First-principles data

Within DFT-r2SCAN, GdC2 [C2/m] is found to have an average volume per atom of 13.6 Å^3/atom.
Within DFT-HSE06, Mg4Sc6HfZr [I4/mmm] (+1% biaxial strain in the (001) plane) is found to have an electronic density of states near the Fermi level (within about 0.4 eV) of 0.724 states/eV per atom, a strain energy of 0.681 meV per atom and an average in-plane stress (σxx + σyy)/2 (tensile > 0) of 0.591 GPa.